First-principles data

r²SCAN gives Mg7Cd [P-6m2] a formation energy from the elements of -0.04 eV/atom.
r²SCAN predicts that In2AuAg2Co [P3m1] has a density ρ of 10.83 g/cc, a nearest-neighbor distance averaged over all atoms of 2.797 Å, a length of lattice vector a of 4.638 Å, a c-axis lattice parameter of 5.771 Å and an average Au-site bond length (14 nearest neighbors) of 3.057 Å.
r²SCAN gives Cd2Zn3STe4 [R3m] a length of lattice vector a of 4.342 Å, a c-axis lattice parameter of 53.72 Å, a density ρ of 5.470 g/cc and a nearest-neighbor distance averaged over all atoms of 2.597 Å.
M06-HF gives MgLa2ZrO6 [R-3] (+1% biaxial strain in the (0001) plane) a calculated smallest direct gap of 13.12 eV and a median photon energy hν for optical transitions of 17.84 eV.